Computed values

Compound  Space group  System  Functional  Remark  Result
hydroxylated anatase TiO$_2$(001) at a terminal OH coverage of 4.7 nm⁻²  -  C atom (bonded to 3 H and O; one of 3 alike) of intact adsorbed Si(nPr)(OMe)3, θ = 0.78 nm⁻²  r2SCAN+rVV10  the real surface's full reconstruction is left out  C-H bond distance 1.09 Å; C-O bond distance 1.42 Å; vertical distance above the highest heavy atom of the adsorbate-free surface 1.7 Å
β-ZrF4(-111)  -  ligand transfer F* + Al(CH3)3 → CH3* + AlF(CH3)2, which hands CH3 to a top Zr atom (originally bonded to 6 F), 1.80 nm² cell  ωB97M-V//r2SCAN+rVV10  r2SCAN+rVV10 missed its lab check on barriers; a higher saddle may lie on the way; a lower path may exist; a more strongly bound state lies off this path  overall energy barrier, desorption included (largest energy rise from any state to any later state) 1.53 eV
amorphous ternary oxide containing indium and zinc in a mole ratio of 1 to 2  -  O atom (bonded to 1 In and 3 Zn; 2.83 Å from the defect) at an O vacancy holding two H (charge 0; as two H on metals; the missing O was bonded to 1 In and 3 Zn; nearest metals Zn at 1.9 Å, Zn at 2.0 Å, In at 2.1 Å, Zn at 2.7 Å and Zn at 2.9 Å)  r2SCAN meta-GGA  such values missed their lab check; a learned potential made the glass  ¹⁷O quadrupole coupling C_Q (eQV_zz/h) -1.73 MHz; η$_Q$ 0.85
amorphous Ga$_2$O$_3$  -  O atom (bonded to 3 Ga; 2.86 Å from the defect) at an O vacancy (charge 0; the missing O was bonded to 2 Ga; nearest metals Ga at 1.4 Å, Ga at 1.6 Å, Ga at 2.7 Å, Ga at 3.6 Å and Ga at 3.6 Å)  LAK on r2SCAN geometries  such values missed their lab check; a learned potential made the glass  ¹⁷O quadrupole coupling C_Q (eQV_zz/h) 6.14 MHz
zinc-blende ZnS  F-43m  Ag on Zn's site, charge -1, atom: S with 3 Zn at 2.28 Å and 1 Ag at 2.49 Å, 2.5 Å from the defect  PBEsol ΔSCF on r2SCAN geometries  such values missed their lab check, which had only other elements  ΔBE(S 2p) vs. defect-free bulk -0.77 eV
reaction 2 Co(acac)3(g) + 9 Al(CH3)3(g) → Co2Al9(s) + 9/2 CH3CHCH2(g) + 15/2 C2H4(g) + 12 CO(g) + 33/2 CH4(g)  -  acac: acetylacetonate  ωB97M(2) with measured sublimation enthalpies and rev-vdW-DF2's formation energy of the solid  the same calculation in ωB97M-V missed its lab check  enthalpy of reaction at 298 K 6.22 eV
wurtzite GaN doped with 16.7% In on the cation sites  -  ε = +1% (biaxial), (0001) film, Ga$_{40}$In$_8$N$_{48}$ SQS supercell, collective wurtzite-to-wurtzite inversion via the layered-hexagonal geometry  DFT (PBEsol)  the same calculation in r2SCAN+rVV10 missed its lab check; real films switch at far lower fields  forward-switching intrinsic E$_c$, from the steepest gradient of the energy–polarization path 38.9 MV/cm; intrinsic E$_c$ from the steepest slope of the path (backward) 38.8 MV/cm
interstitial H in amorphous In-Ga oxide (In:Ga = 3:1)  -  mean over 3 sites with 1 In + 1 Ga around the site  HSE06 hybrid DFT  a learned potential made the glass; not checked against measurements; in r2SCAN it would probably ionise first at some sites  lowest single-jump barrier, M–H → M′–H, charge -1 0.60 eV